Crystal  Space group  System  Functional  Remark  Result  experiment
KYS2  #166  -  r2SCAN  -  lattice parameter along the a axis 4.042 angstrom; c-axis lattice parameter 21.95 angstrom; density 3.082 g/cm³; ⟨dNN⟩ 2.871 angstrom; minimum distance between any two atoms 2.765 angstrom  a = 4.022, c = 21.856 Å (NaFeO2 type)
HfZr5N6  P2/m  neutral O interstitial, 24-atom cell  PBE  -  density of states N(E) averaged over approximately EF ± 0.4 eV 0.283 states/eV per atom  -
ordered Sn0.25Si0.75O2  #65  neutral hydrogen interstitial, 24 atoms per supercell, pure elements as reference  PBEsol  -  defect formation energy 2.82 eV  -
NbSSe  R3m  sheet, 4 layers  LDA  doubtful  WF 5.91 eV  -
ilmenite ZnSnO3  -  (0001)-oriented surface, 14.3 Å thick  PBE  -  ⟨dNN⟩ 2.018 angstrom; separation of the film's two opposite outermost atomic planes 12.18 angstrom; minimum distance between any two atoms 1.911 angstrom  -
Ti3MoSi8  #44  neutral titanium vacancy (site 2 of 2), 36 atoms per supercell, pure elements as reference  PET-OMat-S (machine-learned potential)  -  defect formation energy 2.63 eV  -
InGaP2  P3m1  (11-20) surface, 6.1 Å film  HSE06@PBE  -  theoretical bandgap 1.76 eV  InGaP2 (phase not stated): band gap 1.83 eV (p-type)
In4GaPAs4  #119  (100)-oriented surface, 6.3 Å thick  HSE06  -  conduction band minimum below the vacuum level 4.40 eV  -